Ca5GaSi2 [I4/mcm] / DFT (r2SCAN) / E_form -0.52 eV atom⁻¹
Pb2USe4 [Pbam] / r²SCAN+rVV10 / E_form -1.01 eV atom⁻¹